Computed values

With DFT (r2SCAN), we obtain for a freestanding NW (wire axis ∥ [111], D = 0.61 nm) of wolfram (W) [Im-3m] (5 atoms per repeat, in a competing spin state with moments of up to 0.12 μB that sum to 0.27 μB) a ΔE per 5-atom cell with respect to the non-spin-polarized state of 0.001 eV.